Crystal & Space group & Functional & Mean imaginary part of the interband dielectric function from 800 to 2500 nm \\
\hline
ScNiRu2C & P4/mmm & r²SCAN & 25 \\
orthorhombic tantalum nickel telluride TaNi2Te2 & Pnma, orthorhombic & r²SCAN+rVV10 & 14 \\
orthorhombic V-Cr-Mn compound VCr3Mn4 & Pmmm, orthorhombic & r²SCAN & 12 \\
V2Pd2C & R-3m & r²SCAN & 38 \\
hexagonal barium strontium platinum boride BaSrPt8B2 & P6/mmm, hexagonal & r²SCAN & 34 \\
tetragonal lanthanum ruthenium iridium phosphide LaRuIrP2 & P4/nmm, tetragonal & r²SCAN & 22 \\
CaZrZn17 & R3m & r²SCAN & 57 \\
Zr6SiAs2 & P-62m & r²SCAN & 34 \\
rhombohedral iridium platinum boride Ir3PtB3 & R-3, rhombohedral & r²SCAN & 50 \\
tetragonal hafnium copper silicide Hf4CuSi & P4/mcc, tetragonal & r²SCAN & 41 \\
tetragonal Hf-Ti-Cu compound HfTi3Cu2 & P4mm, tetragonal & r²SCAN & 42 \\
Ca3Ga8 & Immm & r²SCAN & 23 \\